magnesite (magnesium carbonate); DFT-r2SCAN; electronic part of the relative permittivity at the r²SCAN level: 2.66
CdO2Sr (R-3m); DFT-r2SCAN; electronic part of the relative permittivity at the r²SCAN level: 3.67
KVWO6 (P212121); DFT-r2SCAN; electronic part of the relative permittivity at the r²SCAN level: 4.66
antifluorite lithium sulphide; DFT-r2SCAN; electronic part of the relative permittivity at the r²SCAN level: 3.63